DFT results

Task: estimate the ωB97M-V//ωB97X-D3(BJ) result for the dissociative attachment of a free electron to SbClBr (gas phase, products SbBr⁻ and Cl) (remark: not checked against measurements).
Answer: 0 K thermochemical threshold energy 1.58 eV

Task: estimate the r2SCAN meta-GGA result for interstitial P (Pᵢ) in bixbyite indium oxide.
Answer: P–O nearest-neighbour bond length for charge +5 1.54 Å and P–O nearest-neighbour bond length for charge +3 1.61 Å

Task: estimate the RPBE//rev-vdW-DF2 result for the reaction ZnCl* → Zn* + Cl* on Ru(0001) (remark: this method puts whole depositions too far uphill).
Answer: ΔE_rxn (species adsorbed separately) -0.12 eV

Task: estimate the HSE06 hybrid DFT result for GaN (wurtzite), Zn content 16.7% and Si content 16.7% of cation sites (0 GPa, Ga₃₂Zn₈Si₈N₄₈ quasirandom supercell, single configuration) (remark: not checked against measurements).
Answer: longitudinal wave velocity along the c axis at constant electric displacement 8.32 km/s

Q: What does binary-encounter-Bethe (BEB) theory on Hartree-Fock orbitals with an ωB97M-V threshold give for gaseous AlMe2(NH2) (name: amidodimethylaluminium) (remark: not checked against measurements)?
A: The Maxwellian electron-impact ionization rate coefficient at T_e = 2 eV is 3.5e-16 m³/s, the Maxwellian electron-impact ionization rate coefficient at T_e = 3 eV is 2.7e-15 m³/s, the Maxwellian electron-impact ionization rate coefficient at T_e = 5 eV is 1.7e-14 m³/s and the Maxwellian electron-impact ionization rate coefficient at T_e = 10 eV is 8.6e-14 m³/s.

Q: What does r²SCAN ΔSCF give for an O atom (of a hydroxyl; neighbours Zn at 2.03 Å (which has 3 O), Zn at 2.08 Å (5 O), Zn at 2.09 Å (4 O), Zn at 2.20 Å (5 O); H at 1.059 Å; 1.06 Å from the defect) at interstitial H (charge -1; as a hydroxyl; nearest metals Zn at 2.3 Å, Zn at 2.4 Å, Zn at 2.5 Å, In at 2.5 Å and Zn at 2.7 Å) in a-In–Ga–Zn–O with cation ratio In:Ga:Zn = 2:1:3 (remark: a learned potential made the glass; it may ionize in a larger cell; metals trap two of the electrons, and in HSE06 such forms are almost never as stable as charge +1; includes a lasting rearrangement of the glass; without the cell's charged background, about 0.2 eV higher per unit of positive charge)?
A: The O 1s binding energy relative to the average for oxygen in the defect-free film is -0.05 eV.

Task: estimate the ωB97M-V//ωB97X-D3(BJ) result for the gas-phase dissociation SnMe(OMe)2⁻ → SnMe(OMe) + OCH3⁻ (remark: not checked against measurements).
Answer: reaction energy for dissociation at 0 K 2.75 eV

Q: What does PBEsol ΔSCF on r²SCAN+rVV10 geometries give for a Zr atom (in Cl2HOZr; bonded to O and 2 Cl, and to 2 O of the surface) of the adsorbed product of the step O-ZrCl3* + H2O → O-ZrCl2(OH)* + HCl (earlier: ZrCl4 binds at O-H and loses Cl as HCl) on α-cristobalite SiO₂ (101) with silanol number α_OH = 4.9 nm⁻² (single silanols) (adsorption density 0.61 nm⁻²) (remark: its lab check passed, but had no case like this; its calibration, in a metal, may not carry over; the product may have lower forms; less sure for a transition metal in a compound)?
A: The E_B(Zr 3d5/2) (adsorbate-free surface E_vac = 0, calibrated to one experimental line) is 187.54 eV.

Q: What does rev-vdW-DF2 give for SiBr₃I_ads → SiBr₃_ads + I_ads on silicon-terminated tetragonal WSi₂(112)?
A: The stretched Si-I bond length in the TS geometry (bond breaking) is 3.43 Å, the TS imaginary mode frequency with a frozen slab (absolute value) is 92 cm⁻¹, the net charge on the adsorbate at the saddle point (Bader partitioning) is -0.85 e and the change in forward activation energy on including zero-point energy is 0.00 eV.

Q: What does optB88-vdW//r²SCAN+rVV10 give for the reaction C2H3O2* → CH3* + CO2 at a full inhibitor layer of acetic acid (bound by AcOH → C2H3O2* + ½ H2; 6.7 per nm²) on clean copper (111) surface (surface cell area 1.48 nm²) (remark: r2SCAN+rVV10 missed its lab check on layers' densities and losses)?
A: The reaction energy with products at infinite separation is 1.06 eV.

Q: What does PBEsol ΔSCF on r²SCAN+rVV10 geometries give for a surface Al atom (bonded to 3 O, and to O of the adsorbate; 0.3 Å above the adsorbate-free surface's top heavy atom) beside intact adsorbed EtCOOH on bare, unpassivated (0001) surface of the α polymorph of Al₂O₃ (adsorption density 0.73 nm⁻²) (remark: at best metastable, as a reacted form is lower)?
A: The Al 2p3/2 CLS relative to the substrate component is -0.01 eV.

Task: estimate the DD-r²SCAN result for an O self-interstitial adjacent to an O self-interstitial (Oᵢ–Oᵢ) in hexagonal lanthanum oxide (most stable configuration of each charge state) (remark: the pair may not be bound; not checked against measurements).
Answer: E(0/2−) - E_VBM 2.30 eV, ∂(ε(0/-2) − E_VBM)/∂P 7 meV/GPa and d[E_C − ε(0/-2)]/dP -4 meV/GPa

Task: estimate the DD-r²SCAN result for Tc on Ga's site in InGaZnO4 in P2/m (with its cations ordered, in its lowest form at each charge) (remark: the supercell may bias an open shell's anisotropy; not checked against measurements).
Answer: strain derivative of the formation energy in charge state 0 under tensile biaxial strain in the (001) plane -113 meV/% and slope of defect formation energy vs. axial tensile strain, uniaxial stress in the [100] direction, q = 0 2 meV/%

Q: What does rev-vdW-DF2 give for CH₂CHC(O)CCHC on the (110) surface of molybdenum (remark: this method missed its lab check)?
A: The E_form (ref. CH₄(g), H₂O(g), H₂(g)) is 4.49 eV.

Q: What does optB88-vdW//rev-vdW-DF2 give for the transfer of one hydrogen atom from NH₃* to the surface, leaving NH₂*, on Ir(111) initially covered with 1.9 EtCp groups/nm² (supercell area of 1.61 nm²) (remark: the same calculation in rev-vdW-DF2 missed its lab check on clean surfaces' barriers)?
A: The forward activation barrier from the adsorbed reactant is 1.25 eV and the reverse barrier referenced to the products adsorbed separately is 0.84 eV.

Task: estimate the ωB97X-D3(BJ) result for gaseous ZrF3⁻ (singlet, anion of: zirconium trifluoride).
Answer: r(Zr-F) (center to ligand) 1.951 Å and bond angle ∠(F–Zr–F) 120 deg